PBEsol run on monoclinic In3GaN4 (space group Pm) finished: shortest distance from Ga to another atom = 1.946 Å
PBEsol run on monoclinic InGaSb2 (space group Cm) finished: shortest distance from Ga to another atom = 2.814 Å